Calculated properties

reaction Rh(cod)(Cp)* → Rh(cod)* + (Cp)* on Rh(111) precovered with 3.8 NH per nm², 1.57 nm² cell, cod: 1,5-cyclooctadiene by harmonic transition-state theory on r2SCAN+rVV10//rev-vdW-DF2 (remark: the same calculation in rev-vdW-DF2 missed its lab check on clean surfaces' barriers; any barrier to entering the layer is left out; only an estimate, as no saddle converged; the slab's lower magnetic state isn't used; may be too fast, as any rise to the separated fragments isn't counted) => log10 of the reactive sticking probability at 300 °C, assuming no blocking by the layer -0.7